Na4OsN3 in Cc by r²SCAN shifted to the HSE06 gap -> refractive index at long wavelengths 2.09, electronic permittivity 4.36, refractive index at 589 nm 2.03, birefringence at long wavelengths 0.265, birefringence at 589 nm 0.372, onset of direct absorption at 1 per μm 1.79 eV
K₂Po(OH)₆ in No. 148 by r²SCAN shifted to the HSE06 gap -> refractive index at long wavelengths 1.80, electronic permittivity 3.23, refractive index at 589 nm 1.84, birefringence at long wavelengths 0.005, birefringence at 589 nm 0.008, Abbe number 25
BaSrH₂Se in No. 63 by r²SCAN shifted to the HSE06 gap -> refractive index at long wavelengths 2.05, electronic permittivity 4.19, refractive index at 589 nm 2.14, birefringence at long wavelengths 0.047, birefringence at 589 nm 0.054, Abbe number 16
BaAl₂As₂ in No. 14 by r²SCAN+rVV10 shifted to the HSE06 gap -> refractive index at long wavelengths 3.19, electronic permittivity 10.2, refractive index at 589 nm 3.96, birefringence at long wavelengths 0.126, birefringence at 589 nm 0.345, onset of direct absorption at 1 per μm 1.78 eV
Cs₂RbNpCl₆ in No. 14 by r²SCAN+rVV10 shifted to the HSE06 gap -> refractive index at long wavelengths 1.60, electronic permittivity 2.56, refractive index at 589 nm 1.62, birefringence at long wavelengths 0.017, birefringence at 589 nm 0.019, Abbe number 47
RbK3Cd2H8 in P-3m1 by r²SCAN shifted to the HSE06 gap -> refractive index at long wavelengths 1.68, electronic permittivity 2.82, refractive index at 589 nm 1.73, birefringence at long wavelengths 0.022, birefringence at 589 nm 0.031, Abbe number 19
Na₃PaO₄ in No. 65 by r²SCAN shifted to the HSE06 gap -> refractive index at long wavelengths 1.76, electronic permittivity 3.09, refractive index at 589 nm 1.78, birefringence at long wavelengths 0.139, birefringence at 589 nm 0.146, Abbe number 44
V₃SCl₇ in No. 8 by r²SCAN+U+rVV10 shifted to the HSE06 gap -> refractive index at long wavelengths 2.10, electronic permittivity 4.41, refractive index at 589 nm 2.23, birefringence at long wavelengths 0.217, birefringence at 589 nm 0.330, onset of direct absorption at 1 per μm 2.58 eV